Computed values

formula  symmetry  system  theory  remark  surface energy per unit area [J m-2]
CoPtNi (100) surface  P4/nmm  slab thickness = 6.6 Å  DFT (PBE)  doubtful: it includes the strain energy of another functional's geometry  2.35